Calculated properties

We ran DFT-r2SCAN on a sheet of BiSb3SeTe5 (+2% uniaxial strain in its plane, at right angles to a shortest lattice vector) and found that its in-plane lateral strain is -0.440 %.

When a 2D form of antimony trisulfide (+0.8% uniaxial strain along a shortest lattice vector) is calculated with DFT-r2SCAN, the in-plane lateral strain is -0.493 %.

We ran DFT-r2SCAN on a sheet of WMo2ReS8 (+1% uniaxial strain along a shortest lattice vector) and found that its in-plane lateral strain is -0.322 %.

We ran DFT-HSE06 on a 2D form of NbSe2Cl2 (+1% uniaxial strain in its plane, at right angles to a shortest lattice vector) and found that its in-plane lateral strain is -0.447 %.

When a 2D form of WNbTe4 (+1% uniaxial strain in its plane, at right angles to a shortest lattice vector) is calculated with DFT-r2SCAN, the in-plane lateral strain is -0.110 %.

When a 2D form of Ga2InTeSe2 (+2% uniaxial strain in its plane, at right angles to a shortest lattice vector) is calculated with DFT-r2SCAN, the in-plane lateral strain is -0.446 %.

When a sheet of CuCl2 (+2.4% uniaxial strain in its plane, at right angles to a shortest lattice vector) is calculated with DFT-r2SCAN, the in-plane lateral strain is -0.186 %.